First-principles data

We ran r2SCAN+rVV10 on rhombohedral Ta$_3$In$_2$Te$_6$ (R32, #155) and found that its interband contribution to ε$_2$ at 3 eV is 13 and its interband contribution to ε$_2$ at 5 eV is 12. We ran r2SCAN on hexagonal La$_2$BaSi$_6$ (P6/mmm, #191) and found that its interband contribution to ε$_2$ at 0.5 eV is 79, its interband contribution to ε$_2$ at 0.75 eV is 46, its interband contribution to ε$_2$ at 1 eV is 39, its interband contribution to ε$_2$ at 1.25 eV is 31, its interband contribution to ε$_2$ at 1.5 eV is 20 and its interband contribution to ε$_2$ at 2 eV is 10. We ran r2SCAN on trigonal Al$_7$Mg$_{12}$Sr$_2$ (P$\bar{3}$, #147) and found that its interband contribution to ε$_2$ at 3 eV is 9.0 and its interband contribution to ε$_2$ at 5 eV is 1.7. We ran r2SCAN on CaMg4Rh2 (P42/mnm) and found that its interband contribution to ε$_2$ at 3 eV is 10 and its interband contribution to ε$_2$ at 5 eV is 2.6. When hexagonal Ti$_2$Zr$_3$Sc (P$\bar{6}$2m, #189) is calculated with r2SCAN, the interband contribution to ε$_2$ at 0.5 eV is 47, the interband contribution to ε$_2$ at 0.75 eV is 66, the interband contribution to ε$_2$ at 1 eV is 52, the interband contribution to ε$_2$ at 1.25 eV is 38, the interband contribution to ε$_2$ at 1.5 eV is 34 and the interband contribution to ε$_2$ at 2 eV is 26. When orthorhombic Sn$_6$In$_2$Ba (Immm, #71) is calculated with r2SCAN, the interband contribution to ε$_2$ at 3 eV is 18 and the interband contribution to ε$_2$ at 5 eV is 3.3. When luberoite (Pt$_5$Se$_4$) is calculated with r2SCAN, the interband contribution to ε$_2$ at 0.5 eV is 74, the interband contribution to ε$_2$ at 0.75 eV is 43, the interband contribution to ε$_2$ at 1 eV is 32, the interband contribution to ε$_2$ at 1.25 eV is 30, the interband contribution to ε$_2$ at 1.5 eV is 26 and the interband contribution to ε$_2$ at 2 eV is 18. We ran r2SCAN on NiPtCuSn (F-43m) and found that its interband contribution to ε$_2$ at 0.5 eV is 13, its interband contribution to ε$_2$ at 0.75 eV is 4.9, its interband contribution to ε$_2$ at 1 eV is 6.5, its interband contribution to ε$_2$ at 1.25 eV is 11, its interband contribution to ε$_2$ at 1.5 eV is 11 and its interband contribution to ε$_2$ at 2 eV is 12. When tetragonal CaSbSe$_2$F (P4/nmm, #129) is calculated with r2SCAN+rVV10, the interband contribution to ε$_2$ at 0.5 eV is 26, the interband contribution to ε$_2$ at 0.75 eV is 27, the interband contribution to ε$_2$ at 1 eV is 37, the interband contribution to ε$_2$ at 1.25 eV is 49, the interband contribution to ε$_2$ at 1.5 eV is 17 and the interband contribution to ε$_2$ at 2 eV is 7.3. When orthorhombic GaInBa$_3$Ge$_2$ (Imm2, #44) is calculated with r2SCAN, the interband contribution to ε$_2$ at 3 eV is 13 and the interband contribution to ε$_2$ at 5 eV is 5.7. When La3Au4Ge4 (C2/m) is calculated with r2SCAN, the interband contribution to ε$_2$ at 0.5 eV is 51, the interband contribution to ε$_2$ at 0.75 eV is 35, the interband contribution to ε$_2$ at 1 eV is 28, the interband contribution to ε$_2$ at 1.25 eV is 24, the interband contribution to ε$_2$ at 1.5 eV is 17 and the interband contribution to ε$_2$ at 2 eV is 17. We ran r2SCAN+rVV10 on BaSn2Bi3 (Pmmn) and found that its interband contribution to ε$_2$ at 0.5 eV is 37, its interband contribution to ε$_2$ at 0.75 eV is 39, its interband contribution to ε$_2$ at 1 eV is 34, its interband contribution to ε$_2$ at 1.25 eV is 32, its interband contribution to ε$_2$ at 1.5 eV is 28 and its interband contribution to ε$_2$ at 2 eV is 21. We ran r2SCAN on tetragonal AlAg$_6$Sb (P4/mmm, #123) and found that its interband contribution to ε$_2$ at 0.5 eV is 110, its interband contribution to ε$_2$ at 0.75 eV is 62, its interband contribution to ε$_2$ at 1 eV is 45, its interband contribution to ε$_2$ at 1.25 eV is 22, its interband contribution to ε$_2$ at 1.5 eV is 18 and its interband contribution to ε$_2$ at 2 eV is 11. We ran r2SCAN on tetragonal In$_2$Zr$_9$Hf (P4/mmm, #123) and found that its interband contribution to ε$_2$ at 3 eV is 14 and its interband contribution to ε$_2$ at 5 eV is 7.2. We ran r2SCAN on monoclinic Zr$_5$CS$_5$ (C2/m, #12) and found that its interband contribution to ε$_2$ at 0.5 eV is 12, its interband contribution to ε$_2$ at 0.75 eV is 11, its interband contribution to ε$_2$ at 1 eV is 17, its interband contribution to ε$_2$ at 1.25 eV is 16, its interband contribution to ε$_2$ at 1.5 eV is 21 and its interband contribution to ε$_2$ at 2 eV is 13. When cubic PdCaSi (P2$_1$3, #198) is calculated with r2SCAN, the interband contribution to ε$_2$ at 3 eV is 9.3 and the interband contribution to ε$_2$ at 5 eV is 4.9. We ran r2SCAN on tetragonal IrMnTi$_4$ (P4/mmm, #123) and found that its interband contribution to ε$_2$ at 0.5 eV is 73, its interband contribution to ε$_2$ at 0.75 eV is 49, its interband contribution to ε$_2$ at 1 eV is 33, its interband contribution to ε$_2$ at 1.25 eV is 28, its interband contribution to ε$_2$ at 1.5 eV is 27 and its interband contribution to ε$_2$ at 2 eV is 29. We ran r2SCAN+rVV10 on monoclinic TlRb$_2$TeS (P2$_1$/m, #11) and found that its interband contribution to ε$_2$ at 0.5 eV is 0.80, its interband contribution to ε$_2$ at 0.75 eV is 0.69, its interband contribution to ε$_2$ at 1 eV is 0.00, its interband contribution to ε$_2$ at 1.25 eV is 0.06, its interband contribution to ε$_2$ at 1.5 eV is 0.60 and its interband contribution to ε$_2$ at 2 eV is 1.1. When orthorhombic Ir$_6$MgSc$_5$ (Immm, #71) is calculated with r2SCAN, the interband contribution to ε$_2$ at 0.5 eV is 50, the interband contribution to ε$_2$ at 0.75 eV is 59, the interband contribution to ε$_2$ at 1 eV is 55, the interband contribution to ε$_2$ at 1.25 eV is 39, the interband contribution to ε$_2$ at 1.5 eV is 25 and the interband contribution to ε$_2$ at 2 eV is 13. We ran r2SCAN on orthorhombic PtNi$_3$ (Pmmm, #47) and found that its interband contribution to ε$_2$ at 0.5 eV is 65, its interband contribution to ε$_2$ at 0.75 eV is 40, its interband contribution to ε$_2$ at 1 eV is 37, its interband contribution to ε$_2$ at 1.25 eV is 37, its interband contribution to ε$_2$ at 1.5 eV is 33 and its interband contribution to ε$_2$ at 2 eV is 22. When rhombohedral Y$_3$La$_3$CaSe$_8$ (R$\bar{3}$m, #166) is calculated with r2SCAN+rVV10, the interband contribution to ε$_2$ at 0.5 eV is 3.2, the interband contribution to ε$_2$ at 0.75 eV is 1.3, the interband contribution to ε$_2$ at 1 eV is 1.8, the interband contribution to ε$_2$ at 1.25 eV is 4.3, the interband contribution to ε$_2$ at 1.5 eV is 1.8 and the interband contribution to ε$_2$ at 2 eV is 2.0. We ran r2SCAN on rhombohedral Zn$_8$CaSr$_3$ (R3m, #160) and found that its interband contribution to ε$_2$ at 0.5 eV is 67, its interband contribution to ε$_2$ at 0.75 eV is 46, its interband contribution to ε$_2$ at 1 eV is 40, its interband contribution to ε$_2$ at 1.25 eV is 42, its interband contribution to ε$_2$ at 1.5 eV is 20 and its interband contribution to ε$_2$ at 2 eV is 6.6. We ran r2SCAN on orthorhombic GaPtCaSr (Amm2, #38) and found that its interband contribution to ε$_2$ at 3 eV is 7.0 and its interband contribution to ε$_2$ at 5 eV is 4.5. When tetragonal Co$_5$VTi$_4$ (P4/mmm, #123) is calculated with r2SCAN, the interband contribution to ε$_2$ at 3 eV is 31 and the interband contribution to ε$_2$ at 5 eV is 9.0. When tetragonal Rh$_6$WTa (P4/mmm, #123) is calculated with r2SCAN, the interband contribution to ε$_2$ at 0.5 eV is 13, the interband contribution to ε$_2$ at 0.75 eV is 29, the interband contribution to ε$_2$ at 1 eV is 44, the interband contribution to ε$_2$ at 1.25 eV is 42, the interband contribution to ε$_2$ at 1.5 eV is 45 and the interband contribution to ε$_2$ at 2 eV is 44. We ran r2SCAN on rhombohedral MoHf$_3$C$_4$ (R$\bar{3}$m, #166) and found that its interband contribution to ε$_2$ at 0.5 eV is 8.7, its interband contribution to ε$_2$ at 0.75 eV is 26, its interband contribution to ε$_2$ at 1 eV is 69, its interband contribution to ε$_2$ at 1.25 eV is 35, its interband contribution to ε$_2$ at 1.5 eV is 26 and its interband contribution to ε$_2$ at 2 eV is 15. When La4Mg3Co (P4/mmm) is calculated with r2SCAN, the interband contribution to ε$_2$ at 0.5 eV is 66, the interband contribution to ε$_2$ at 0.75 eV is 40, the interband contribution to ε$_2$ at 1 eV is 34, the interband contribution to ε$_2$ at 1.25 eV is 27, the interband contribution to ε$_2$ at 1.5 eV is 23 and the interband contribution to ε$_2$ at 2 eV is 19. We ran r2SCAN on tetragonal IrV$_7$ (I4/mmm, #139) and found that its interband contribution to ε$_2$ at 3 eV is 26 and its interband contribution to ε$_2$ at 5 eV is 9.6. When monoclinic Pt$_8$La$_3$Ge$_3$ (C2/m, #12) is calculated with r2SCAN, the interband contribution to ε$_2$ at 0.5 eV is 71, the interband contribution to ε$_2$ at 0.75 eV is 41, the interband contribution to ε$_2$ at 1 eV is 37, the interband contribution to ε$_2$ at 1.25 eV is 31, the interband contribution to ε$_2$ at 1.5 eV is 24 and the interband contribution to ε$_2$ at 2 eV is 17. When tetragonal BiCa (P4/mmm, #123) is calculated with r2SCAN+rVV10, the interband contribution to ε$_2$ at 3 eV is 6.9 and the interband contribution to ε$_2$ at 5 eV is 7.1. We ran r2SCAN on monoclinic ZnPt$_5$Y$_4$ (C2/m, #12) and found that its interband contribution to ε$_2$ at 3 eV is 13 and its interband contribution to ε$_2$ at 5 eV is 7.3. We ran r2SCAN on SrMg4Al (Pmma) and found that its interband contribution to ε$_2$ at 3 eV is 6.4 and its interband contribution to ε$_2$ at 5 eV is 1.7.